First-principles data

PBEsol gives Al at the Σ13 (510)[001] symmetric tilt grain boundary in bcc Mo (area per solute atom of 0.76 nm²) (remark: only its sign in r2SCAN was checked against measurements) a Rice-Wang change in work of separation per solute atom, solute at its most stable site on either fracture surface (negative if embrittling) of -1.00 eV.